clean (010) face of orthorhombic NiSi (Pnma, shortest axis b), O atom (bonded to Mo, and to Si of the surface; one of 2 alike) of intact adsorbed MoO2Cl2, adsorbate coverage of 0.89 per nm² / RPBE ΔSCF on r2SCAN+rVV10 geometries (remark: its lab check passed, but had no case like this; the thin slab distorts; the surface is metastable, as it has a lower form) / core-level O 1s binding energy (from the Fermi level, calibrated to one measured line): 530.06 eV
MgCp2 adsorbed on hydroxylated bixbyite Y2O3(111), with 3.1 bridging OH per nm², associative (non-dissociative) adsorption at 0.52 nm⁻² / HSE06-D3//r2SCAN+rVV10 (remark: not checked against measurements; partly dissociated, with a bond stretched by over 18%) / adsorption energy (negative if bound): -2.10 eV
hydroxylated α-Al2O3(0001), with 15.3 bridging OH per nm², surface O atom (bonded to H and Al, and to Ta of the adsorbate; donating 2 H bonds to O; 0.4 Å above the adsorbate-free surface's top heavy atom) beside intact adsorbed TaF5, coverage 0.73 per nm² / r2SCAN ΔSCF on r2SCAN+rVV10 geometries (remark: its lab check passed, but had no case like this; a bond of the surface opens) / core-level O 1s binding energy (from the vacuum level of the adsorbate-free surface, calibrated to one measured line): 536.49 eV / core-level O 1s binding-energy shift (relative to the substrate's own line): 2.24 eV / initial-state part of the O 1s shift (relative to the substrate's own line): 2.00 eV / final-state (screening) part of the O 1s shift (relative to the substrate's own line): 0.24 eV
AuCd3 in P63cm, No. 185, cell and coordinates from the r²SCAN meta-GGA / DFT (PBEsol) / product ρλ of resistivity and mean free path (constant mean free path, along a): 14.5 ×10⁻¹⁶ Ω m² / product ρλ of resistivity and mean free path (constant mean free path, along c): 18.7 ×10⁻¹⁶ Ω m² / product ρλ of resistivity and mean free path (constant mean free path, from the conductivity's mean over directions): 15.7 ×10⁻¹⁶ Ω m²
bare CoSi2(111), ending in a Si-Co-Si trilayer, surface Co atom (bonded to 7 Si, and to C of the adsorbate; 0.6 Å below the adsorbate-free surface's top heavy atom) beside intact adsorbed COS, coverage 0.91 per nm² / r2SCAN+rVV10 (remark: at best metastable, as a reacted form is lower) / shortest bond length Co-Si: 2.29 Å / longest bond length Co-Si: 2.37 Å / bond length Co-C (to the adsorbate): 1.86 Å
pair of neutral Mo and Ba atoms in vacuum, lowest state found, E(AB) − E(A) − E(B) / scalar-relativistic MP2 (remark: not checked against measurements) / interaction energy (0.35 Å apart): 8804.8 eV / interaction energy (0.4 Å apart): 6070.7 eV / interaction energy (0.45 Å apart): 4377.2 eV / interaction energy (0.5 Å apart): 3249.6 eV / interaction energy (0.6 Å apart): 1854.9 eV / interaction energy (0.7 Å apart): 1074.2 eV
Nb segregated to the coincidence interface between Mo(001) and TiN(001), substitution at the most compressed Mo site, coverage one solute per 0.79 nm², 8 and 9 surface cells matched, relative rotation 45°, TiN strained -0.7% and -0.7% / r2SCAN meta-GGA (remark: not checked against measurements; an idealized interface, with no sites tried inside the TiN) / segregation energy from a substitutional site in bulk Mo (negative if bound): 0.28 eV
melt-quenched amorphous InGaZnO4 (quench rate 270 K/ps), H atom (of a hydroxyl; nearest O at 0.977 and 2.14 Å; its O has In at 2.10 Å (which has 6 O), In at 2.13 Å (5 O)) at an O vacancy holding two H (charge +2; as one H on metal and a hydroxyl; the missing O was bonded to 3 Zn; nearest metals Zn at 1.8 Å, Zn at 2.2 Å, Zn at 2.5 Å, Zn at 3.2 Å and In at 3.7 Å) / r2SCAN meta-GGA (remark: such values missed their lab check, which had only other elements; a learned potential made the glass) / quadrupole coupling C_Q of ²H: 0.262 MHz / field-gradient asymmetry η: 0.06
Al-substituted polar orthorhombic ZrO2 with Al on 6.25% of cation sites and 1.56% of the O sites vacant to compensate it, (001) film under -3% biaxial strain, one quasirandom Zr30Al2O63 supercell, lowest of the unconstrained polarization-reversal paths found, 32 f.u. reversed / r2SCAN meta-GGA (remark: not checked against measurements) / switching barrier: 31.5 meV per formula unit
anatase cell of 8 TiO2 units with 2 Al and 1 Mo occupying Ti positions, most stable of the configurations considered, cell and ions relaxed without stress, Cm (No. 8), a ≤ b along the ideal anatase axes / r2SCAN+rVV10 (remark: not checked against measurements) / lattice constant a: 3.738 Å / lattice constant b: 3.751 Å / lattice constant c: 9.442 Å / volume per formula unit: 33.09 Å³ / largest deviation of a cell angle from 90°: 0.1 degrees
zinc-blende GaAs in F-43m, O on As's site, charge 0, spin 1/2, about C3v symmetry, nucleus: As with 4 Ga at 2.44 to 2.46 Å, 2.46 Å from the atom with the most spin, mean of 3 alike / PBEsol on HSE06 geometries (remark: this charge is never the stable one) / quadrupole coupling eQVzz/h of ⁷⁵As: 23.5 MHz / net spin on the atom (in its Voronoi cell): 0.045 electrons
gas-phase reaction TiF4 + H2S → TiF3(SH) + HF / ωB97M-V//PBE0-D3(BJ) (remark: not checked against measurements; the saddle lies below the separated products; the barrier from the reactants' complex may be much higher) / activation enthalpy at 298 K (one step, from separated reactants): 84.1 kJ/mol / Gibbs energy of activation at 298 K and 1 bar (one step, from separated reactants): 124 kJ/mol / Gibbs energy of activation at 500 K and 1 bar (one step, from separated reactants): 151 kJ/mol / Gibbs energy of activation at 700 K and 1 bar (one step, from separated reactants): 178 kJ/mol
gas-phase dissociative ionization e⁻ + Nb(NtBu)Cl2 → Nb(NtBu)Cl + Cl⁺ + 2 e⁻ / PBE0-D3(BJ)//ωB97X-D3(BJ) (remark: not checked against measurements) / thermochemical threshold energy at 0 K: 17.87 eV
3C-SiC in F-43m, B on C's site next to P on Si's site, in its lowest form at each charge / DD-r2SCAN (remark: not checked against measurements) / lowest principal value of the elastic dipole (positive if it expands the crystal) (charge +1, Fermi level at the valence band top): -2.7 eV / middle principal value of the elastic dipole (positive if it expands the crystal) (charge +1, Fermi level at the valence band top): 5.9 eV / highest principal value of the elastic dipole (positive if it expands the crystal) (charge +1, Fermi level at the valence band top): 6.8 eV
gas-phase reaction TaF5(NHMe2) → TaF5 + HNMe2 / a collision-limit estimate on CCSD(T)//PBE0-D3(BJ) (remark: not checked against measurements) / log10 of an upper bound on the high-pressure rate constant in s⁻¹ (200 °C): 1.6 / log10 of an upper bound on the high-pressure rate constant in s⁻¹ (300 °C): 4.5 / log10 of an upper bound on the high-pressure rate constant in s⁻¹ (400 °C): 6.5
splitting of surface-bound MoF into adsorbed molybdenum and fluorine atoms on Mo(321) / rev-vdW-DF2 / Mo-F distance in the transition state (breaking bond): 2.64 Å / magnitude of the transition state's imaginary frequency (rigid slab): 152 cm-1 / net Bader charge on the adsorbate in the transition state: -0.67 e / zero-point correction to the forward barrier: -0.02 eV